Formula, Space group, Case, Theory, Remark, Isotropic ¹⁰⁷Ag hyperfine coupling a [MHz], Axial ¹⁰⁷Ag hyperfine coupling b (A∥ = a + 2b) [MHz]
monoclinic HfO2, P21/c, "Ag on Hf's site, charge +2, spin 1/2, about C1 symmetry, nucleus: Ag with 6 O at 1.95 to 2.10 Å, part of the defect, 2.84 Å from the atom with the most spin", DD-PBE0 on HSE06 geometries, transition-metal guests' couplings missed their lab check, 3.44, 0.21
antiferrodistortive TiSrO3, -, "silver atom occupying a titanium lattice site (Ag_Ti), charge -2, spin 1/2, about Ci symmetry, nucleus: Ag with 6 O at 2.07 to 2.24 Å, part of the defect and with the most spin", HSE06, "transition-metal guests' couplings missed their lab check; some of the distortion may be the host's own; the orbital term is left out, and may be large", 89.9, -34.4